Calculated properties

V3TiC2Ge2 in No. 156 | HSE (remark: doubtful) | electronic density of states near the Fermi level (within about 0.2 eV): 0.342 states/eV per atom
V3Pd2 in No. 139 | r²SCAN | electronic density of states near the Fermi level (within about 0.2 eV): 0.867 states/eV per atom | Drude plasma energy ħω_p averaged over directions: 4.546 eV | Drude ħω_p (ab-plane component): 5.082 eV | ωp ∥ c: 3.217 eV | direction-averaged resistivity scaling figure of merit (ρ0λ): 9.969 10⁻¹⁶ Ω m² | basal-plane ρλ: 7.940 10⁻¹⁶ Ω m²
Ti2RhPtGa2 in No. 187 | LDA (VWN) | electronic density of states near the Fermi level (within about 0.2 eV): 0.613 states/eV per atom
ZrTi2SSe5 in No. 156 | LDA | electronic density of states near the Fermi level (within about 0.2 eV): 0.259 states/eV per atom
HfAg2 in No. 129 | BLYP (remark: doubtful) | electronic density of states near the Fermi level (within about 0.2 eV): 0.388 states/eV per atom
Ni2Cu2Al in No. 139, +2% biaxial strain in the (001) plane | HSE (remark: doubtful: it relaxed to a cell whose proportions differ from the given one's by over 8%) | electronic density of states near the Fermi level (within about 0.2 eV): 0.273 states/eV per atom | total energy per atom referenced to zero strain: 1.586 meV atom⁻¹ | mean biaxial stress (tension positive): 0.531 GPa
TiAl3-type Pd3In in I4/mmm, at 2.5 GPa | HSE | electronic density of states near the Fermi level (within about 0.2 eV): 0.271 states/eV per atom | mean Fermi speed: 9.410 10⁵ m/s
ZrWMo in No. 107 | HSE | electronic density of states near the Fermi level (within about 0.2 eV): 0.586 states/eV per atom | mean Fermi speed: 5.540 10⁵ m/s
BaFe2C2 in No. 139, +3% biaxial strain in the (001) plane, other dimensions held | HSE | electronic density of states near the Fermi level (within about 0.2 eV): 0.190 states/eV per atom | total energy per atom referenced to zero strain: 33.70 meV atom⁻¹ | mean biaxial stress (tension positive): 12.41 GPa
NiMgZn5 in No. 123 | mBEEF | electronic density of states near the Fermi level (within about 0.2 eV): 0.346 states/eV per atom
MnRh2Ga in No. 225, -0.75% uniaxial strain along [001] | HSE | electronic density of states near the Fermi level (within about 0.2 eV): 0.266 states/eV per atom | DOS spin polarization near EF: 3.97 % | highest spin magnetic moment among all atomic sites: 4.216 Bohr magnetons | total energy per atom referenced to zero strain: 0.467 meV atom⁻¹ | uniaxial tensile stress (negative in compression): -1.514 GPa
Al3N2As in No. 156 | r²SCAN | electronic density of states near the Fermi level (within about 0.2 eV): 0.162 states/eV per atom
LaPdGe2Si in No. 107, -1% biaxial strain in the (100) plane | r²SCAN | electronic density of states near the Fermi level (within about 0.2 eV): 0.253 states/eV per atom | total energy per atom referenced to zero strain: 1.232 meV atom⁻¹ | mean biaxial stress (tension positive): -1.263 GPa
Zr6MoW3 in No. 38 | SG4 | electronic density of states near the Fermi level (within about 0.2 eV): 1.532 states/eV per atom
B2 NiAl | LDA | electronic density of states near the Fermi level (within about 0.2 eV): 0.397 states/eV per atom | mean Fermi speed: 7.220 10⁵ m/s
WMoNi2 in No. 6 | r²SCAN | electronic density of states near the Fermi level (within about 0.2 eV): 0.853 states/eV per atom | Drude plasma energy ħω_p averaged over directions: 5.452 eV | direction-averaged resistivity scaling figure of merit (ρ0λ): 7.784 10⁻¹⁶ Ω m²
LuCuGe in No. 194 | vdW-DF-cx | electronic density of states near the Fermi level (within about 0.2 eV): 0.305 states/eV per atom
Au3Al in P63/mmc | r²SCAN | electronic density of states near the Fermi level (within about 0.2 eV): 0.305 states/eV per atom
ScZn5 in No. 216, on the lattice of ScCu5 | LDA | electronic density of states near the Fermi level (within about 0.2 eV): 0.361 states/eV per atom
RbMoTeO6 in No. 149 | GGA-PBEsol | electronic density of states near the Fermi level (within about 0.2 eV): 0.194 states/eV per atom
A15 Mo3Sn | LAK | electronic density of states near the Fermi level (within about 0.2 eV): 0.595 states/eV per atom
PbO2 in No. 141 | WC | electronic density of states near the Fermi level (within about 0.2 eV): 0.519 states/eV per atom
Ba4SnP in No. 123 | HSE12+SOC | electronic density of states near the Fermi level (within about 0.2 eV): 0.463 states/eV per atom
Y3Ru2Cd in P4/mmm, on the lattice of Y3Ru2In | GAM | electronic density of states near the Fermi level (within about 0.2 eV): 0.730 states/eV per atom